{"compound": "orthorhombic GeS(100)/GaSe(0001) (P6_3/mmc) stack", "method": "r²SCAN+rVV10", "ideal work of separation [J m⁻²]": 0.28, "shortest interatomic distance across the interface [Å]": 3.41, "interfacial dipole [eV]": 0.09}
{"compound": "tetragonal AlGaAs2(100) [zincblende (110)]/tetragonal CuInSe2(110) stack", "method": "r²SCAN+rVV10", "work of separation W_sep [J m⁻²]": 1.52, "shortest interatomic distance across the interface [Å]": 2.35, "interfacial dipole [eV]": -0.03}
{"compound": "Fd-3m LaPt2(111) on P42/mnm MoO2(101)", "method": "r²SCAN+rVV10", "ideal work of separation [J m⁻²]": 4.30, "shortest interatomic distance across the interface [Å]": 2.33, "Φ(film) − Φ(substrate) [eV]": -1.12}
{"compound": "W(100) (Im-3m)/cubic MgO(100) stack", "method": "r²SCAN+rVV10", "remark": "this method failed a lab check: work of separation", "ideal work of separation [J m⁻²]": 0.96}
{"compound": "P4/nmm BaHI(001) on P4/nmm LaOF(001)", "method": "r²SCAN+rVV10", "ideal work of separation [J m⁻²]": 0.57, "shortest interatomic distance across the interface [Å]": 2.67, "interfacial dipole [eV]": 0.11}
{"compound": "hexagonal Nb2GaC(0001)/hexagonal Ru(0001) stack", "method": "r²SCAN+rVV10", "ideal work of separation [J m⁻²]": 5.82, "shortest interatomic distance across the interface [Å]": 2.54, "Φ(film) − Φ(substrate) [eV]": -0.35}
{"compound": "tetragonal MgF2(110)/orthorhombic BaMgF4(010) stack", "method": "r²SCAN+rVV10", "ideal work of separation [J m⁻²]": 0.59, "shortest interatomic distance across the interface [Å]": 2.02, "interfacial dipole [eV]": 2.11}
{"compound": "orthorhombic Y3Ge4(001)/cubic Ge(111) stack", "method": "r²SCAN+rVV10", "remark": "this method failed a lab check: work of separation", "ideal work of separation [J m⁻²]": 1.71}